GaPb3 (space group Fm-3m); PET-OMat-S (machine-learned potential); GH 4.06 GPa; Young's modulus (Voigt–Reuss–Hill average) 11.76 GPa; c11 38.00 GPa; c12 37.13 GPa; c44 11.54 GPa; Poisson's ratio (Voigt–Reuss–Hill average) 0.448